Computed values

r2SCAN predicts that a neutral Rh-site vacancy in Cu<sub>5</sub>Rh (space group Cmmm, orthorhombic) (36-atom supercell) has a mean outward shift of the defect site's first shell of neighbours of -0.050 Å and a largest shift of a host atom of 0.088 Å.
HSE12s predicts that the (11-20) surface of SrGaSi (space group P-6m2) (16.6 Å film) has a work function of 3.78 eV.
HLE16 gives a neutral Zn-on-Si antisite in ZnAg<sub>2</sub>SiTe<sub>4</sub> (space group I-42m, tetragonal) (32-atom supercell) a computed widest gap near the Fermi level of 0.760 eV and a computed gap between filled and empty levels of 0.000 eV.
LDA predicts that a substitutional Bi impurity at the Mg site (site 1 of 3) in Zn<sub>2</sub>CdMg<sub>3</sub>S<sub>6</sub> (space group Cm, monoclinic) (1 in every 9 substituted) has a net spin moment of the cell of 0.999 μB and a largest spin moment on one atom of 0.303 μB.
PET-OMat-S (machine-learned potential) gives TaNb3Ir2Al6 (space group P3m1) a volume of 15.7 Å³ per atom.
optB88-vdW predicts that a (010) slab of AuTlI<sub>6</sub> (space group C2/m, monoclinic) (11.2 Å thick) has a computed smallest direct gap of 0.977 eV.
TM predicts that NbSe<sub>3</sub> (niobium triselenide) (space group P2<sub>1</sub>/m, monoclinic) (remark: doubtful: it includes the strain energy of another functional's geometry) has an energy of formation of -0.72 eV per atom.
r2SCAN predicts that a (101) slab of Hf<sub>3</sub>Si<sub>2</sub> (space group P4/mbm, tetragonal) (4.8 Å thick) has a surface energy of 2.46 J/m².
HSE06 predicts that a substitutional Na impurity at the Pb site (next to 6 Se) in ordered PbSe<sub>0.4</sub>Te<sub>0.6</sub> (space group C2/m, monoclinic) (1 in every 15 substituted) has a computed widest gap near the Fermi level of 1.169 eV and a computed gap between filled and empty levels of 0.000 eV.
PBEsol predicts that a (10-10) film of FeGa2Al6 (about 12 Å thick (on the ordered crystal's own axes), with Tl for the outermost Al) has a work function of 4.15 eV.
LDA gives Al<sub>2</sub>CuNiIr<sub>2</sub>Zr<sub>2</sub> (space group P-4m2, tetragonal) a density of states within about 0.4 eV of the Fermi level of 0.640 states/eV per atom.
BEEF-vdW predicts that GaCo<sub>2</sub>Cr (space group P4/mmm, tetragonal) has a density of states within about 0.4 eV of the Fermi level of 0.888 states/eV per atom.
v2-sregTM predicts that a neutral Cu-on-Au antisite in Cu<sub>9</sub>AuPt<sub>2</sub> (space group P4/mmm, tetragonal) (48-atom supercell) has a density of states within about 0.4 eV of the Fermi level of 0.334 states/eV per atom.
PBEsol+DMFT predicts that CoPtSe4 (space group P2/m) has a largest lasting moment of a d shell in the paramagnet of 0.067 μB, a largest instantaneous moment of a d shell of 1.340 μB and a mass enhancement of the quasiparticles of 1.117.
r2SCAN gives the (11-20) surface of NiF3 (space group R-3) (4.8 Å film) an ionization potential of 9.04 eV.
PBEsol gives a (110) slab of ordered CoGa<sub>0.2</sub>Al<sub>0.8</sub> (space group P4/mmm, tetragonal) (8.0 Å thick) a density of states within about 0.2 eV of the Fermi level of 0.747 states/eV per atom.